Computed values

## Pt2Cu5Ge in Pbam, Ag substituting for Pt, 1 in 8
r2SCAN+SOC results
substitutional energy: 1.24 eV